DFT results

* C8H18N2S4 (C2/m): HSE12s theoretical Eg (direct) 3.271 eV
* Pt1 S8 Sn2 Zr1 (P3m1), +3% uniaxial strain along [1-100], other dimensions held: LDA theoretical Eg (direct) 1.088 eV
* Bi2 O2 Te1 (I4/mmm): HSE12s theoretical Eg (direct) 1.698 eV
* Al3 B4 N7 (R3m), +1% uniaxial strain along [11-20], other dimensions held: PBEsol theoretical Eg (direct) 3.824 eV